amorphous Si3N4 with 4.3 NH2 and 4.3 NH per nm², C atom (in C11H20O2; bonded to 3 H and C; one of 6 alike) of reacted 2,2,6,6-tetramethyl-3,5-heptanedione (enol) (inserted into a surface Si-N bond), coverage 0.43 per nm²; PBEsol ΔSCF on r2SCAN+rVV10 geometries (remark: not checked against measurements; one small patch, and a learned potential made the glass; the surface is metastable, as it has a lower form; other products may be lower); core-level C 1s binding-energy shift (relative to C bonded to 3 H and C in gaseous Hthd, a mean over 6 such atoms): -1.79 eV
pristine Pd(111), C atom (bonded to 3 H and N; one of 8 alike) of intact adsorbed Hf(NMe2)4, surface concentration Γ = 0.95 nm⁻²; PBEsol ΔSCF on r2SCAN+rVV10 geometries (remark: not checked against measurements); core-level C 1s binding-energy shift (relative to C bonded to 3 H and N in gaseous Hf(NMe2)4, a mean over 8 such atoms, after adding the adsorbate-free surface's work function): -0.77 eV
amorphous SiO2 with 2.1 OSiMe3 and 2.1 OH per nm², C atom (in C11H20O2; bonded to 3 H and C; one of 6 alike) of reacted 2,2,6,6-tetramethyl-3,5-heptanedione (enol) (turned into C12H23O2 (with CH3 from the slab, on Si)), coverage 0.69 per nm²; HSE06 ΔSCF on r2SCAN+rVV10 geometries (remark: not checked against measurements; one small patch, and a learned potential made the glass; the surface is metastable, as it has a lower form; other products may be lower); core-level C 1s binding-energy shift (relative to C bonded to 3 H and C in gaseous Hthd, a mean over 6 such atoms): -0.99 eV
hydroxylated α-Al2O3(0001) termination with 15.3 μ-OH/nm², C atom (in C2H6AlO; bonded to 3 H and Al) of the adsorbed product of the step O-AlMe2* + H2O2 → O-AlMe(OMe)* + H2O (earlier: AlMe3 monomer binds at O-H and loses Me as CH4), surface concentration Γ = 0.73 nm⁻²; HSE06 ΔSCF on r2SCAN+rVV10 geometries (remark: not checked against measurements; the product may have lower forms); C 1s XPS chemical shift vs. gas-phase Al(CH3)3 (its C bonded to 3 H and Al): -1.68 eV
OH- and H-passivated Si(100)-2×1 (one of each per dimer, OH lining one side of the row and H the other), C atom (in C9H24HfN3; bonded to 3 H and N; one of 3 alike) of the adsorbed product of the step O-H* + Hf(NEtMe)4 → O-Hf(NEtMe)3* + HNEtMe, surface concentration Γ = 0.85 nm⁻²; HSE06 ΔSCF on r2SCAN+rVV10 geometries (remark: not checked against measurements; the surface is metastable, as it has a lower form; the product may have lower forms); C 1s CLS referenced to C bonded to 3 H and N in free Hf(NMeEt)4, average of 4 like atoms: -0.28 eV
Mo(110)-(2×1)-O (θ = 1/2, 3-fold hollow sites), C atom (bonded to 3 H and C; C-C 1.53 Å; one of 3 alike) of intact adsorbed Hf(NEtMe)4, surface concentration Γ = 0.55 nm⁻²; RPBE ΔSCF on r2SCAN+rVV10 geometries (remark: not checked against measurements; at best metastable, as a reacted form is lower); core-level C 1s binding-energy shift (relative to C bonded to 3 H and C in gaseous Hf(NEtMe)4, after adding the adsorbate-free surface's work function): -0.51 eV
pristine GaN(10-10), C atom (bonded to H and 2 C, and to Ga of the surface; one of 2 alike) of intact adsorbed MgCp2, surface concentration Γ = 1.01 nm⁻²; PBEsol ΔSCF on r2SCAN+rVV10 geometries (remark: not checked against measurements; partly dissociated, with a bond stretched by over 18%); C 1s binding energy shift relative to C bonded to H, 2 C and Mg in gas-phase MgCp2: -0.64 eV
pristine Ru(0001), C atom (bonded to H, 2 C and Ru; one of 5 alike) of intact adsorbed RuCp2, surface concentration Γ = 0.99 nm⁻²; PBEsol ΔSCF on r2SCAN+rVV10 geometries (remark: not checked against measurements; partly dissociated, with a bond stretched by over 18%; a charge-transfer final state, so the main line may lie higher); C 1s core-level shift relative to C bonded to H, 2 C and Ru in gas-phase RuCp2 (adsorbate-free surface's work function added): -0.18 eV
bare β-Ga2O3 (010) surface, C atom (bonded to 3 H and C) of intact adsorbed EtSH, surface concentration Γ = 0.73 nm⁻²; PBEsol ΔSCF on r2SCAN+rVV10 geometries (remark: not checked against measurements; the surface is metastable, as it has a lower form; at best metastable, as a reacted form is lower); C 1s BE shift referenced to C with 3 H and one C as bonded neighbours in ethanethiol vapour: -0.05 eV
HfO2(-111) (monoclinic, clean surface), C atom (bonded to 3 H and N; one of 5 alike) of intact adsorbed ZrCp(NMe2)3, surface concentration Γ = 0.76 nm⁻²; HSE06 ΔSCF on r2SCAN+rVV10 geometries (remark: not checked against measurements); C 1s CLS w.r.t. C coordinated to 3 H and 1 N in the free CpZr(NMe2)3 molecule: -0.37 eV
4H-SiC [P63mc], Cl on C's site, 4H polytype, charge +1, on the C site with 4 Si at 1.88 to 1.90 Å, atom: C with 4 Si at 1.82 to 1.91 Å, 3.1 Å from the defect; HSE06 ΔSCF on r2SCAN geometries (remark: such values missed their lab check; the ground state's spin is unsure); C 1s binding energy shift with respect to the corresponding site in the pristine bulk: 0.78 eV; C 1s core-level binding energy shift relative to the average over C sites in the perfect crystal: 0.75 eV
OH-terminated bixbyite In2O3(111) with a bridging OH density of 3.4 nm⁻², C atom (in C9H21O3Ti; bonded to H, O and 2 C; one of 3 alike) of the adsorbed product of the step O-H* + Ti(OiPr)4 → O-Ti(OiPr)3* + iPrOH, surface concentration Γ = 0.56 nm⁻²; r2SCAN ΔSCF on r2SCAN+rVV10 geometries (remark: not checked against measurements; the product may have lower forms); core-level C 1s binding-energy shift (relative to C bonded to H, O and 2 C in gaseous Ti(OiPr)4): -0.93 eV; initial-state part of the C 1s shift (relative to C bonded to H, O and 2 C in gaseous Ti(OiPr)4): 0.11 eV; final-state (screening) part of the C 1s shift (relative to C bonded to H, O and 2 C in gaseous Ti(OiPr)4): -1.04 eV